DFT results

Formula	System	Theory	Remark	E_a [eV]	E_b,rev referenced to the adsorbed products [eV]	Overall reaction barrier, maximum energy rise from any state to a subsequent state, including product desorption [eV]
otherwise Cl-covered Ge(001) with a (2×1) reconstruction	reaction Cl* + H* → HCl(g) (recombinative desorption) at the two atoms of one dimer (Ge-Cl and Ge-H), lateral cell area of 2.56 nm²	r2SCAN+rVV10	this method missed its lab check on barriers	1.60	0.13	1.97